Computed values

r2SCAN+rVV10 gives the etch step (*O)SiF3 + CH3F(g) → *OCH3 + SiF4(g) (CH3F breaking the last Si-O back bond; once the site has reacted with 2 HF) on a-SiO2 with 4.1 F atoms/nm² (at the Si atom initially coordinated to three F at 1.56, 1.57 and 1.57 Å and one O at 1.60 Å, breaking the 1.60 Å bond, 1.45 nm² supercell) (remark: this method missed its lab check on barriers; one patch of a glass that a learned potential made; one site of one small amorphous model; the surface is metastable, as it has a lower form) an E(TS) − E(adsorbed reactants) of 2.69 eV, a transition-state energy minus the sum of the isolated reactant energies of 2.34 eV and a reverse barrier from the adsorbed products of 2.39 eV.